formula & space group & system & functional & lowest optical phonon at the zone centre (negative if imaginary) [cm⁻¹] \\
\hline
ordered Hf$_{0.75}$Zr$_{0.25}$ & Pmm2, No. 25 & ε$_{biax}$ = -1.2% in the (010) plane & GGA-PBEsol & 67.22 \\
ordered Hf$_{0.6}$Zr$_{0.4}$Se$_{2}$ & P$\bar{3}$m1, No. 164 & (0001) in-plane biaxial strain of +1%, no out-of-plane cell relaxation & MACE-MPA-0+D3(BJ) (machine-learned potential) & 12.04 \\
AuCuIn$_{4}$ & I422, No. 97 & - & GGA-PBE & 55.83 \\
Al$_{2}$TaNbO$_{8}$ & Cm, No. 8 & - & SevenNet-l3i5 (machine-learned potential) & 99.74 \\